Simulation summary

Q: What does HSE06 with spin–orbit coupling give for electrons in Mg15ZnO16 (P4/mmm)?
A: The highest power factor over relaxation time (300 K) is 2.5 ×10¹⁰ W/(m K² s), the highest power factor over relaxation time (600 K) is 6.9 ×10¹⁰ W/(m K² s) and the highest power factor over relaxation time (900 K) is 12 ×10¹⁰ W/(m K² s).

Q: What does r²SCAN with spin–orbit coupling give for holes in Cd2TeSe (P3m1) (remark: The undoped crystal's own electrons and holes change the coefficient by 10 μV/K or more up to 10¹⁸ per cm³ at 600 K and up to 10¹⁹ at 900 K, and the second set's often at heavier doping and lower temperature too. Those values, of which some even have their sign reversed, hang on the gap, and on giving electrons and holes the same relaxation time. r2SCAN usually makes a gap too narrow. HSE06 gives these bands a gap of 0.78 eV)?
A: The Seebeck coefficient at 900 K (doping 1e+18 per cm³) is -67 μV/K, the Seebeck coefficient at 900 K (doping 1e+19 per cm³) is 336 μV/K, the Seebeck coefficient at 900 K (doping 1e+20 per cm³) is 203 μV/K and the Seebeck coefficient at 900 K (doping 1e+21 per cm³) is 80 μV/K.

Q: What does HSE06 hybrid DFT give for Bi3ScO6 (R-3, no. 148)?
A: The electronic permittivity is 5.06, the refractive index is 2.25, the birefringence is 0.086, the reflectance below the gap is 0.148 and the electronic polarisability is 22.0 Å³ per formula unit.

Q: What does r²SCAN+U give for Mg2NiO3 (C2/m, no. 12)?
A: The highest phonon frequency is 673 cm-1, the highest longitudinal phonon frequency at gamma is 666 cm-1, the mean phonon frequency is 377 cm-1, the Debye temperature of the mean phonon frequency is 723 K, the widest phonon gap is 0 cm-1 and the zero point energy is 70.1 meV/atom.